We ran r²SCAN+rVV10 on butyl(dimethylamino)dimethylsilane adsorbed on clean (100) surface of TiN (1.16 nm² supercell) (remark: crowded by its periodic images) and found that its change in the cell's dipole moment on adsorption (positive if its positive end points outward) is 0.48 e Å, its change in work function on adsorption is -0.77 eV, its zero-point correction to the adsorption energy is 0.04 eV and its harmonic entropy of adsorption (250 °C, 1 bar) is -238 J/(mol K). We ran r²SCAN+rVV10 on one Ir atom on suspended single-layer 1H-WS2 with a vacancy cluster of one W plus its six nearest-neighbour S atoms (relaxed adsorbed position, 74 atoms per periodic cell of the sheet) and found that its highest filled level relative to the vacuum (on the atom's side) is -5.76 eV and its lowest empty level relative to the vacuum (on the atom's side) is -5.53 eV. When a threefold-coordinated Si atom (Si_3≡Si•) near the interface of Al2O3/SiO2 on Si(001) (0.5 Å into the Si from interface 1, the upper (001) face of Si against SiO2, Fermi level at the VBM of Si, against H2 molecules) is calculated with HSE06 hybrid DFT (remark: one site in one model; not checked against measurements), the formation energy from the H-passivated site (charge +1) is 1.35 eV, the formation energy from the H-passivated site (charge 0) is 1.19 eV and the formation energy from the H-passivated site (charge -1) is 1.98 eV. We ran B2GP-PLYP-D3(BJ)//ωB97X-D3(BJ) on the gas-phase dissociation ZrCl4(NMe3) → ZrCl3(NMe3) + Cl (remark: not checked against measurements) and found that its bond dissociation energy at 0 K is 4.76 eV. We ran optB88-vdW//rev-vdW-DF2 on the reaction Ir(CH2CHCH2)3* → Ir(CH2CHCH2)2(CH2CHCH)* + H* on Al/Ir-terminated IrAl(110) precovered with 2.8 CH2CHCH2 per nm² (1.79 nm² cell) (remark: the same calculation in rev-vdW-DF2 missed its lab check on clean surfaces' barriers) and found that its activation barrier from the adsorbed reactant is 0.63 eV and its energy of the transition state relative to the gas-phase reactant is -0.21 eV. When N2H4* → 2 NH2* on NH-precovered Mo(110) (7.1 NH/nm²) (surface cell area 1.12 nm²) is calculated with rev-vdW-DF2 (remark: not checked against measurements; the layer has a lower arrangement that the search missed; the search may have missed a lower arrangement of the layer), the reaction energy (each species adsorbed separately) is -2.88 eV. When the gas-phase reaction [W(OMe)5]2 → 2 W(OMe)5 is calculated with a collision-limit estimate on r²SCAN-D4//PBE0-D3(BJ) (remark: not checked against measurements; a ground state's spin is unsure), the log10 of an upper bound on the high-pressure rate constant in s⁻¹ (200 °C) is 4.9, the log10 of an upper bound on the high-pressure rate constant in s⁻¹ (300 °C) is 7.8 and the log10 of an upper bound on the high-pressure rate constant in s⁻¹ (400 °C) is 9.8. We ran r2SCAN meta-GGA on a Ga atom (bonded to 6 O at 1.92 to 2.33 Å) in non-crystalline In–Ga–Zn oxide with [In]:[Ga]:[Zn] = 1:2:1 (no defects, quench #1) (remark: such values missed their lab check; a learned potential made the glass) and found that its quadrupole coupling C_Q of ⁷¹Ga is 20.1 MHz and its field-gradient asymmetry η is 0.57.